Simulation summary

At the transition-state theory on optB88-vdW//r2SCAN+rVV10 (no better than guessing on published processes) level, the initial uptake of tricarbonyl(trimethylenemethane)ruthenium after the inhibitor trimethoxy(propyl)silane (100 Pa; a full layer wherever it stays) on TiN(111), with a full layer of O in the places of the next N, and H on one O in three versus amorphous SiO2 with 4.1 OH per nm² (precursor at 10 Pa) (remark: r2SCAN+rVV10 missed its lab check on sticking probabilities; first steps on ideal surfaces, not a film's selectivity; one patch of a glass that a learned potential made; the limits are for a further step that takes 1 s or no time; the reference surface relaxed to a lower form; the slab has a lower form; this approach missed its lab check on selectivity) shows a lower bound of log10 of the oxidized-TiN-to-SiO₂ uptake-rate ratio at 150 °C of -15.0, a lower bound of log10 of the oxidized-TiN-to-SiO₂ uptake-rate ratio at 250 °C of -0.6, a lower bound of log10 of the oxidized-TiN-to-SiO₂ uptake-rate ratio at 350 °C of -0.3, an upper bound of the log10 uptake-rate ratio of oxidised TiN to SiO₂ at 150 °C of -11.2, an upper bound of the log10 uptake-rate ratio of oxidised TiN to SiO₂ at 250 °C of 2.5 and an upper bound of the log10 uptake-rate ratio of oxidised TiN to SiO₂ at 350 °C of 2.3.